Q: What does HSE06 give for the beryllium–germanium complex (Be_Si–Ge_Si) in 4H-SiC?
A: The E(0/1-) - E_VBM is 0.35 eV, the E_CBM - E(0/1-) is 2.79 eV, the E(1-/2-) - E_VBM is 1.14 eV and the E_CBM - E(1-/2-) is 2.00 eV.

Task: estimate the r2SCAN result for the (103) surface of ThCr2Si2-type BaRh₂As₂ (top layer Rh, then As).
Answer: mean in-plane tensile surface stress -0.4 N/m

Task: estimate the r2SCAN with HSE06 band edges result for the oxygen self-interstitial (Oᵢ) in monoclinic BaAlNbO₅ in C2/c (growth conditions giving the lowest defect formation energy) (remark: further charges may be stable).
Answer: formation energy in the +2 charge state with the Fermi level at the valence band maximum -0.04 eV, formation energy in the +1 charge state with the Fermi level at the valence band maximum 0.79 eV, formation energy in the 0 charge state with the Fermi level at the valence band maximum 1.99 eV, formation energy in the -1 charge state with the Fermi level at the valence band maximum 4.78 eV and formation energy in the -2 charge state with the Fermi level at the valence band maximum 7.44 eV

Task: estimate the r2SCAN result for the (011) surface of monoclinic Ba₂Cd(HPO₄)₂(H₂PO₄)₂ in P2₁/c (top layer H (out of BaHO₂), then BaO₂ (out of BaHO₂) and HO).
Answer: surface energy σ 0.37 J/m2

Q: What does r2SCAN with HSE06 band edges give for a vacancy on the oxygen sublattice (V_O) in monoclinic Cs₃Y(PO₄)₂ in P2₁ (Wyckoff 2a (0.43, 0.32, 0.99), at the chemical potential limit that most favors the defect) (remark: further charges may be stable)?
A: The formation energy in the +2 charge state with the Fermi level at the valence band maximum is -4.67 eV, the formation energy in the +1 charge state with the Fermi level at the valence band maximum is -1.78 eV and the formation energy in the 0 charge state with the Fermi level at the valence band maximum is 0.82 eV.

Q: What does HSE06 give for the boron–vacancy complex (B_Al–V_Al) in wurtzite AlN in P6₃mc (remark: B_Al–v_Al can rearrange into a lower defect)?
A: The total magnetization for charge state q = -1 is 2 μ_B, the total magnetization for charge state q = -2 is 1 μ_B and the total magnetization for charge state q = -3 is 0 μ_B.

Task: estimate the r2SCAN result for a neutral vacancy on the oxygen sublattice (V_O) in trigonal Bi₂Mg₄O₉ in P-3c1 (12g site at (0.03, 0.37, 0.92), under O-rich conditions).
Answer: E_form 1.95 eV

Task: estimate the r2SCAN result for the (111) surface of cubic Ba₆ZrO₈ in Fm-3m (top layer half a layer of Ba, then O, from the bulk band edges).
Answer: VBM depth below vacuum 2.11 eV